Computed values

compound; system; method; mean length of the S-Ti bonds to the surface [Å]; mean Bader charge of a molecule's largest adsorbed fragment [e]; change in the cell's dipole moment from the uninhibited surface (positive if its positive end points outward) [e Å]
pristine TiN(100); inhibitor layer of 1-octanethiol (bound by OctSH → C8H17S* + ½ H2), A = 1.78 nm², θ = 0.6 molecules nm⁻²; r2SCAN+rVV10; 2.68; -0.69; -0.16